First-principles data

When the gas-phase dissociative ionization e⁻ + SiH2(OH2) → SiH(OH2) + H⁺ + 2 e⁻ is calculated with PBE0-D3(BJ)//ωB97X-D3(BJ) (remark: not checked against measurements), the thermochemical reaction threshold ΔE(0 K) is 16.77 eV.